Calculated properties

Task: estimate the HSE06 result for monoclinic Sc3Te2S2 (space group C2/m).
Answer: density of states within about 0.2 eV of the Fermi level 0.249 states/eV per atom

Task: estimate the r²SCAN result for Mg5Y (space group P4/mmm) (remark: doubtful).
Answer: density of states within about 0.2 eV of the Fermi level 0.490 states/eV per atom

Q: What does r²SCAN+SOC give for tetragonal La2ScZn(110) surface (space group P4mm) (10.0 Å thick)?
A: The density of states within about 0.2 eV of the Fermi level is 1.133 states/eV per atom.

Task: estimate the r²SCAN result for tetragonal La2Pt2Au(100) surface (space group P4/mbm) (11.5 Å thick) (remark: doubtful).
Answer: density of states within about 0.2 eV of the Fermi level 0.599 states/eV per atom

Q: What does MVS give for the (100) surface of NbRh2Zn (space group I4/mmm) (6.1 Å film)?
A: The density of states within about 0.2 eV of the Fermi level is 0.993 states/eV per atom.

Q: What does LDA (VWN) give for cubic HgTl(110) surface (space group Pm-3m) (5.3 Å thick)?
A: The density of states within about 0.2 eV of the Fermi level is 0.589 states/eV per atom.

Task: estimate the r²SCAN result for the (110) surface of Heusler TiNi2Ga (space group Fm-3m) (8.2 Å film).
Answer: density of states within about 0.2 eV of the Fermi level 0.654 states/eV per atom

Q: What does r²SCAN give for tetragonal Hf2NiAg3(110) surface (space group P4mm) (4.8 Å thick)?
A: The density of states within about 0.2 eV of the Fermi level is 0.721 states/eV per atom.

Q: What does r²SCAN give for trigonal Pd2AuCuSn4 (space group P-3m1) (remark: doubtful)?
A: The density of states within about 0.2 eV of the Fermi level is 0.355 states/eV per atom.

Q: What does HSEsol give for monoclinic CrPd3Au (space group C2/c) (remark: not the ground state)?
A: The density of states within about 0.2 eV of the Fermi level is 0.324 states/eV per atom, the spin polarisation near the Fermi level is 12.34 % and the largest spin moment on one atom is 3.697 μB.

Q: What does r²SCAN give for the (100) surface of NiBi4 (space group P4/nbm) (6.5 Å film)?
A: The density of states within about 0.2 eV of the Fermi level is 0.513 states/eV per atom.

Q: What does HSEsol give for the (001) surface of Nb3WMo8 (space group Immm) (4.7 Å film)?
A: The density of states within about 0.2 eV of the Fermi level is 1.109 states/eV per atom.

Q: What does vdW-DF3-opt2 give for trigonal SrCaAu2Ga2(11-20) surface (space group P-3m1) (9.1 Å thick)?
A: The density of states within about 0.2 eV of the Fermi level is 0.561 states/eV per atom.

Q: What does vdW-DF-cx give for tetragonal Y4ScS4 (space group I4/m)?
A: The density of states within about 0.2 eV of the Fermi level is 0.639 states/eV per atom.

Q: What does r²SCAN give for the (001) surface of NbCrTe5 (space group P21/m) (20.1 Å film)?
A: The density of states within about 0.2 eV of the Fermi level is 0.256 states/eV per atom, the spin polarisation near the Fermi level is 41.73 % and the largest spin moment on one atom is 3.241 μB.

Q: What does r²SCAN give for tetragonal V5RhPt4(110) surface (space group P4/mmm) (7.6 Å thick)?
A: The density of states within about 0.2 eV of the Fermi level is 1.229 states/eV per atom.